Si0.5Ge0.5(100)-(2×1) with one H per dimer atom plus 6.5 additional O per nm², recoil ejection of O from the surface, O atom 1.21 Å below the topmost atom, with 2 O-Si bonds to the surface, recoil along the outward surface normal, 1.22 nm² cell, 0 K by PBEsol on r2SCAN geometries (remark: not checked against measurements) => energy to remove a neutral O atom to infinity without relaxation 9.27 eV
cubic ordered AlSb0.125As0.875 (F-43m), Cr in an interstitial position, ordered compound, μi set to the pure elements by rev-vdW-DF2 with HSE06 band edges (remark: a lower state may be missing; not checked against measurements) => formation energy (EF = Eg/2) 1.99 eV, q minimizing the formation energy E_f(q) at EF = Eg/2 above the VBM 1 e
4H-carborundum, S at the C position next to Ga at the Si position, energetically preferred configuration in each charge state by DD-r2SCAN (remark: not checked against measurements) => relaxation volume of the defect with charge 0 14.0 Å³, slope of the defect formation energy versus biaxial strain in the (001) plane (tensile positive) for charge state 0 -405 meV/%, strain sensitivity of the defect formation energy under [100] uniaxial tensile stress, signed minimum over orientations (q = 0) -166 meV/%, maximum ∂E_form/∂ε over orientations, uniaxial tension along [100] with lateral relaxation, charge state 0 -152 meV/%
excess chlorine atom in a-Ta4N, in one cell, at the most stable site, with nearby atoms Ta 2.42, Ta 2.48, Ta 2.48, Ta 2.49, Ta 2.63, N 2.70, Ta 2.74 Å away, without zero-point energy by RPBE on rescaled r2SCAN geometries (remark: not checked against measurements; a most stable site has a host atom moved to another place, and a lower one may have been missed; a learned potential made the glass) => solution energy per atom at the energetically most favourable site, relative to Cl2(g) -0.03 eV
a-InZnO (In:Zn = 1:3), O atom (of a hydroxyl; neighbours Zn at 2.06 Å (which has 4 O), Zn at 2.07 Å (4 O), Zn at 2.12 Å (4 O); H at 0.972 Å; 0.97 Å from the defect) at interstitial H (charge +1; as a hydroxyl; nearest metals Zn at 2.3 Å, Zn at 2.4 Å, Zn at 2.5 Å, Zn at 2.8 Å and In at 3.3 Å) by r2SCAN (remark: such values missed their lab check; a learned potential made the glass; includes a lasting rearrangement of the glass) => ¹⁷O quadrupole coupling C_Q (eQV_zz/h) -5.10 MHz, EFG asymmetry parameter η 0.84
addition channel of the gas-phase WO2Cl2 + HF reaction leading to WO(OH)Cl2F by ωB97X-D3(BJ) => entropy change from separated reactants to the transition state on the singlet potential energy surface at 298 K and 1 bar -144.2 J/(mol K), zero-point energy correction to the activation enthalpy from separated reactants (singlet pathway) 0.1 kJ/mol
gas-phase ion-pair formation e⁻ + AlH(NMe2)2 → AlH(NMe2)⁻ + NMe2⁺ (rearranged) + e⁻ by ωB97M-V//ωB97X-D3(BJ) (remark: not checked against measurements) => thermochemical reaction threshold ΔE(0 K) 8.61 eV
Co/Si-terminated CoSi2(110) with P at the transition state for inward diffusion, θ_P = 1.2 atoms/nm², between the lowest surface minimum and the lowest subsurface minimum at depth ≤ 2.15 Å by rev-vdW-DF2 (remark: the saddle leads to a state with a displaced host atom) => P vib. freq. (fixed host, lower of 2 modes ⊥ to path) 308 1/cm, frequency ν of the stiffer of the two P vibrations perpendicular to the diffusion path, host held fixed 351 1/cm